| Crystal | Symmetry | System | Functional | Remark | Result |
|---|---|---|---|---|---|
| Co2PdPtNi5 | P-1 | P-1 ordering, 100% unlike pairs | r²SCAN | - | density of states within about 0.4 eV of the Fermi level 0.974 states/eV per atom; spin polarisation near the Fermi level -72.69 %; largest spin moment on one atom 2.111 μB; energy relative to the Cm order 0.085 meV/atom |
| MnFe8Pd3 | Pmmm | - | LDA | - | density of states within about 0.4 eV of the Fermi level 1.112 states/eV per atom; spin polarisation near the Fermi level -34.17 %; largest spin moment on one atom 3.182 μB |
| GaVSe4 | Pnc2 | - | MGGAC | - | density of states within about 0.4 eV of the Fermi level 0.484 states/eV per atom |
| Ir3RuO8 | Immm | [100] axis strained by +3%, remaining dimensions unchanged | r2SCAN-L | - | density of states within about 0.4 eV of the Fermi level 0.501 states/eV per atom |
| MoMnAs | P-43m | +1.5% uniaxial strain parallel to [110] | AM05 | - | density of states within about 0.4 eV of the Fermi level 0.482 states/eV per atom |
| LaCo2Ge2 | I4/mmm | - | PBEsol | - | density of states within about 0.4 eV of the Fermi level 0.844 states/eV per atom |
| PdPt2Ni8 | C2/m | - | PBEsol | - | density of states within about 0.4 eV of the Fermi level 1.480 states/eV per atom; spin polarisation near the Fermi level -56.27 %; largest spin moment on one atom 0.734 μB |
| silver bismuth telluride | P4/mmm | - | HSE06 | - | density of states within about 0.4 eV of the Fermi level 0.309 states/eV per atom |
| Mn2Ru5RhGa4 | Cm | +2% (010) biaxial strain | PBEsol | not the ground state | density of states within about 0.4 eV of the Fermi level 0.639 states/eV per atom; spin polarisation near the Fermi level 26.03 %; largest spin moment on one atom 2.821 μB; energy relative to the unstrained cell 11.46 meV/atom; mean in-plane stress, positive in tension 6.880 GPa |
| Ti6C2O | P4_2/mnm | - | HSE06 | - | density of states within about 0.4 eV of the Fermi level 0.380 states/eV per atom |
| TaFe | Pm-3m | noncoplanar tetrahedral spin state | WC | - | density of states within about 0.4 eV of the Fermi level 0.982 states/eV per atom; largest spin moment on one atom 1.128 μB |
| Mg2Ge3ZnS6 | P2/m | at 3 GPa | r2SCAN+rVV10 | - | density of states within about 0.4 eV of the Fermi level 0.043 states/eV per atom |
| Sc3Ge4 | Cmcm | - | MS-B86bl | - | density of states within about 0.4 eV of the Fermi level 0.343 states/eV per atom |
| Ba3SrFe2Se9 | P3m1 | at 1.5 GPa | HSE06 | not the ground state | density of states within about 0.4 eV of the Fermi level 0.296 states/eV per atom; spin polarisation near the Fermi level -0.70 %; largest spin moment on one atom 3.688 μB |
| TaSn2PtTe8 | P3m1 | - | r2SCAN+rVV10 | - | density of states within about 0.4 eV of the Fermi level 0.493 states/eV per atom |
| ScCoBC | Pm | Pm order with 100% unlike pairs | r2SCAN+rVV10 | - | density of states within about 0.4 eV of the Fermi level 0.577 states/eV per atom; energy relative to the Pmm2 order -47.51 meV/atom |